1. monoclinic AgBiO<sub>2</sub> in P2<sub>1</sub>/m, no. 11, at 300 kelvin: r2SCAN+rVV10 a-axis lattice thermal conductivity 5.4 W m-1 K-1, lattice thermal conductivity along the b axis 5.9 W m-1 K-1, κ<sub>lat</sub> (c axis) 3.5 W m-1 K-1
2. Rb2WS4 in Pnma: r2SCAN+rVV10 one-dimensional rms displacement of Rb atoms at 0 K 0.057 Å, one-dimensional rms displacement of W atoms at 0 K 0.037 Å, one-dimensional rms displacement of S atoms at 0 K 0.065 Å
3. γ-lithium orthothiophosphate: r²SCAN one-dimensional rms displacement of Li atoms at 0 K 0.096 Å, one-dimensional rms displacement of P atoms at 0 K 0.049 Å, one-dimensional rms displacement of S atoms at 0 K 0.059 Å
4. hexagonal Ba<sub>2</sub>Ag<sub>2</sub>AsP in P-6m2, no. 187: r2SCAN with spin–orbit coupling (remark: The undoped crystal's own electrons and holes change the coefficient by 10 μV/K or more up to 10¹⁸ per cm³ at 600 K and up to 10¹⁹ at 900 K, and the second set's often at heavier doping and lower temperature too. Those values hang on the gap, and on giving electrons and holes the same relaxation time. r2SCAN usually makes a gap too narrow. HSE06 gives these bands a gap of 0.74 eV) intrinsic carrier concentration at 300 K 2.2e+15 cm⁻³, intrinsic carrier concentration at 600 K 6.3e+17 cm⁻³, intrinsic carrier concentration at 900 K 6e+18 cm⁻³